Simulation summary

## Ni<sub>3</sub>Sc<sub>2</sub>Si<sub>5</sub> (space group Ibam)
r²SCAN results
average Bader volume of Sc: 10.8 Å³
average Bader volume of Ni: 14.6 Å³
average Bader volume of Si: 14.6 Å³

## C11H20Cl3GaN2 (space group P-1)
r2SCAN+rVV10 results
convex hull distance ΔE<sub>hull</sub>: 102 meV per atom
crystal binding energy relative to isolated atoms: 4.30 eV atom⁻¹
ρ<sub>calc</sub>: 1.61 g cm⁻³

## PuLaRbCl<sub>6</sub> (space group P-31c)
r2SCAN+rVV10 results
μ_0M_s: 0.22 T

## PuAg<sub>2</sub>Br<sub>6</sub> (space group P2<sub>1</sub>/c)
r2SCAN+rVV10 results
Pu local moment: 4.10 Bohr magnetons

## Y<sub>4</sub>Te<sub>3</sub>S (space group Cmmm)
r2SCAN+rVV10 results
reflectance trough wavelength: 400 nm
reflectance at the dip: 20 %

## H<sub>3</sub>O<sub>5</sub>BeP (space group Pna2<sub>1</sub>)
r²SCAN results
electron m* (∥ c): 0.53 m_0
electron m* (∥ a): 0.54 m_0
electron effective mass along b: 0.58 m_0

## Lu2Ge2O7 (space group P-1)
HSE06 results
calculated band gap: 5.5 eV

## C<sub>4</sub>H<sub>2</sub>OS<sub>4</sub> (space group P2<sub>1</sub>/c)
r2SCAN+rVV10 results
principal component of the electric field gradient at the oxygen site: -11.8 ×10²¹ V/m²
EFG asymmetry parameter η at the O site: 0.29
O quadrupolar coupling magnitude: 7.32 MHz
highest O NQR frequency: 2.16 MHz

## HfGa<sub>2</sub>MgO<sub>6</sub> (space group R3)
r²SCAN results
B<sub>0</sub>: 188 GPa

## AgSn<sub>2</sub>P<sub>3</sub>O<sub>12</sub> (space group R-3)
r²SCAN results
V/N: 13 Å^3/atom

## CoNiMg<sub>30</sub>O<sub>32</sub> (space group P4/mmm)
r2SCAN+U results
heat of formation: -2.9 eV atom⁻¹

## WRh6Zn5 (space group Cmmm)
r²SCAN results
ρλ figure of merit along the worst transport axis: 21.2 ×10⁻¹⁶ Ω m²

## V5WSi2 (space group P-4m2)
r²SCAN results
B<sub>0</sub>: 222 GPa

## GaZnAg<sub>2</sub> (space group Fm-3m)
r²SCAN results
d<sub>NN</sub>(Ag–Ga): 2.76 Å
d<sub>NN</sub>(Ag–Zn): 2.76 Å

## CsTmSiS₄ (space group P2₁2₁2₁)
r2SCAN+rVV10 results
mean Bader effective charge Q<sub>B</sub> of Cs: 0.84 e
mean Bader effective charge Q<sub>B</sub> of Tm: 2.01 e
mean Bader effective charge Q<sub>B</sub> of Si: 2.71 e
mean Bader effective charge Q<sub>B</sub> of S: -1.39 e

## Hf6MoIn5 (space group Cmmm)
r²SCAN results
mean Bader effective charge Q<sub>B</sub> of Hf: 0.89 e
mean Bader effective charge Q<sub>B</sub> of Mo: -1.05 e
mean Bader effective charge Q<sub>B</sub> of In: -0.86 e

## InCuZr (space group Cmcm)
r²SCAN results
rigidity modulus: 51.3 GPa
Young modulus: 134 GPa
Poisson ratio: 0.31
ρ<sub>calc</sub>: 8.18 g cm⁻³
modulus of hydrostatic compression: 116 GPa
Ranganathan–Ostoja-Starzewski anisotropy index: 0.58

## Sn<sub>3</sub>Au<sub>5</sub>Ca<sub>4</sub> (space group Cm)
r²SCAN results
density of states at the Fermi level: 0.36 per eV per atom

## ZnS<sub>2</sub>O<sub>6</sub>·6H<sub>2</sub>O (space group P-1)
r2SCAN+rVV10 results
convex hull distance ΔE<sub>hull</sub>: 34 meV per atom
crystal binding energy relative to isolated atoms: 3.79 eV atom⁻¹
ρ<sub>calc</sub>: 2.01 g cm⁻³

## silver(II) pyrosulfate (AgS<sub>2</sub>O<sub>7</sub>) (space group P-1)
r²SCAN results
electron effective mass m<sub>n</sub>* (density of states): 6.0 m_0
effective density of states at the conduction band edge at 300 K: 3.7e+20 per cm³
energy distance to the next-lowest conduction band with the same spin orientation: 4.72 eV
energy distance to the bottom of the conduction band of opposite spin: 0.14 eV
hole eff. mass: 2.4 m_0
m*<sub>DOS</sub>,h: 4.8 m_0

## VMgBaF<sub>6</sub> (space group P-31c)
r2SCAN+U results
rigidity modulus: 22.2 GPa
Young modulus: 59.9 GPa
Poisson ratio: 0.35
ρ<sub>calc</sub>: 3.86 g cm⁻³
modulus of hydrostatic compression: 65.5 GPa
Ranganathan–Ostoja-Starzewski anisotropy index: 1.5

## Mg2Zn15Ga2 (space group R-3m)
r²SCAN results
Im ε<sub>inter</sub> at ħω = 3 eV: 12
Im ε<sub>inter</sub> at ħω = 5 eV: 2.1

## CeHg₃Se₂F₆ (space group C2/m)
r2SCAN+rVV10 results
mean Bader effective charge Q<sub>B</sub> of Ce: 2.64 e
mean Bader effective charge Q<sub>B</sub> of Hg: 0.66 e
mean Bader effective charge Q<sub>B</sub> of Se: -0.11 e
mean Bader effective charge Q<sub>B</sub> of F: -0.74 e

## GaBiTe (space group Cm)
r2SCAN+rVV10 results
convex hull distance ΔE<sub>hull</sub>: 52 meV per atom
crystal binding energy relative to isolated atoms: 2.92 eV atom⁻¹
ρ<sub>calc</sub>: 6.44 g cm⁻³
formation enthalpy with spin-orbit coupling: -0.209 eV atom⁻¹